Calculated properties

Compound  Symmetry  Case  Functional  Remark  Result
Hf₂SnN  R3̄m  -  mBEEF  -  density of states within about 0.2 eV of the Fermi level 0.473 states/eV per atom; mean Fermi velocity 6.119 10⁵ m/s
PbTe₂  I4/mcm  sheared by +6.75% between the [110] and [001] axes  r2SCAN meta-GGA  -  density of states within about 0.2 eV of the Fermi level 0.059 states/eV per atom; energy relative to the unstrained cell 9.537 meV/atom; shear stress 1.349 GPa
ZrNiCuAl  F-43m  -  AM05+SOC  -  density of states within about 0.2 eV of the Fermi level 0.449 states/eV per atom
MnIrCoGe  F4̄3m  pressurized to 12 GPa  v2-sregTM  -  density of states within about 0.2 eV of the Fermi level 0.252 states/eV per atom; mean Fermi velocity 6.047 10⁵ m/s; spin polarisation near the Fermi level 99.65 %; largest spin moment on one atom 3.270 μB
PtPdTe₄  P3̄m1  -  OFR2  doubtful: the average over energy may be far from the value at the Fermi level itself, and can even change the other way  density of states within about 0.2 eV of the Fermi level 0.452 states/eV per atom
B8 AlAs  -  -1.2% isotropic strain within the (0001) plane  SCAN  -  density of states within about 0.2 eV of the Fermi level 0.176 states/eV per atom; mean Fermi velocity 6.951 10⁵ m/s; energy relative to the unstrained cell 3.239 meV/atom; mean in-plane stress, positive in tension -2.139 GPa
RuPtCuAl₃  Amm2  -  BLYP  -  density of states within about 0.2 eV of the Fermi level 0.513 states/eV per atom
CaCo₂Ge₂  I4/mmm  -  WC  -  density of states within about 0.2 eV of the Fermi level 0.457 states/eV per atom
Pd₂Ga₃  P3̄m1  -  HSE12s  -  density of states within about 0.2 eV of the Fermi level 0.234 states/eV per atom
SrCaPt₂Ga  Imm2  -  HSE06 hybrid DFT  -  density of states within about 0.2 eV of the Fermi level 0.287 states/eV per atom; shear modulus (Hill average) 35.20 GPa; Young's modulus (Hill average) 91.05 GPa; Poisson's ratio (Hill average) 0.293; longitudinal speed of sound in a polycrystal 3.737 km/s; transverse speed of sound in a polycrystal 2.022 km/s
B3GaAs4  P3m1  on the lattice of B3GaP4  MGGAC  -  density of states within about 0.2 eV of the Fermi level 0.079 states/eV per atom
AgCuIn  I4mm  -3% isotropic strain within the (100) plane  DFT (PBEsol)  -  density of states within about 0.2 eV of the Fermi level 0.272 states/eV per atom; mean Fermi velocity 11.38 10⁵ m/s; energy relative to the unstrained cell 4.923 meV/atom; mean in-plane stress, positive in tension -1.321 GPa